DFT results

[harmonic transition-state theory on rev-vdW-DF2] CH₃CH(CH₃)OH* → CH₃CH(CH₃)O* + H* step on iridium(111) carrying 2.5 preadsorbed N,N'-dimethylacetamidinate (Me-amd) ligands per nm², 1.61 nm² cell, Me-amd: N,N'-dimethylacetamidinate (remark: this method missed its lab check on clean surfaces' barriers; may be too fast, as any rise to the separated fragments isn't counted): 200 °C forward rate constant, log10(k/s⁻¹) = 6.3, 300 °C forward rate constant, log10(k/s⁻¹) = 7.2, 400 °C forward rate constant, log10(k/s⁻¹) = 7.9
[harmonic transition-state theory on rev-vdW-DF2] reaction MoH2(EtCp)2* → MoH2(cyclo[C(CH2CH2)CHCHCHCH])(EtCp)* + H* on Mo(110) precovered with 9.1 O per nm², surface cell area 1.75 nm² (remark: this method missed its lab check on clean surfaces' barriers; an adsorbate's ring lies on the surface, and has nearly left its metal; may be too fast, as any rise to the separated fragments isn't counted): 200 °C forward rate constant, log10(k/s⁻¹) = 1.8, 300 °C forward rate constant, log10(k/s⁻¹) = 3.5, 400 °C forward rate constant, log10(k/s⁻¹) = 4.7
[harmonic transition-state theory on rev-vdW-DF2] CCHC* → CHC* + C* on N-precovered Rh(111) (6.0 N/nm²), surface cell area 1.01 nm² (remark: this method missed its lab check on clean surfaces' barriers; the layer has a lower arrangement that the search missed): 200 °C forward rate constant, log10(k/s⁻¹) = -2.6, 300 °C forward rate constant, log10(k/s⁻¹) = 0.3, 400 °C forward rate constant, log10(k/s⁻¹) = 2.3, 300 °C reverse rate constant per site at unit coverages, log10(k/s⁻¹) = 5.7
[harmonic transition-state theory on RPBE//rev-vdW-DF2] reaction Ru(C6H6)(tmm)* → Ru(C6H6)* + tmm* on Ru(0001) precovered with 7.5 CO per nm², 1.59 nm² cell, tmm: trimethylenemethane (remark: the path may rise further; only an estimate, as no saddle converged; may be too fast, as any rise to the separated fragments isn't counted; the reactant is unbound in this method, so this means little): 200 °C forward rate constant, log10(k/s⁻¹) = -41.5, 300 °C forward rate constant, log10(k/s⁻¹) = -32.2, 400 °C forward rate constant, log10(k/s⁻¹) = -25.6